Simulation summary

| crystal | symmetry | theory | remark | total energy with respect to the P6422 structure [meV atom⁻¹] |
|---|---|---|---|---|
| TiO2 | P3221 | SevenNet-l3i5 (machine-learned potential) | - | 0.11 |
| rutile-type SiO₂ | - | PBE+D3 | doubtful: it includes the strain energy of another functional's geometry | -28.73 |
| SnO₂ | P3₂21 | PBEsol+D3 | - | -181.0 |
| tetragonal WSi2 | I4/mmm | LDA | doubtful: it includes the strain energy of another functional's geometry | -67.19 |